First-principles data

hexagonal ErInO3, (11-20) face
functional: r2SCAN+rVV10
remark: 4f levels left out
semilocal electron affinity: 3.59 eV
semilocal ionisation energy: 6.11 eV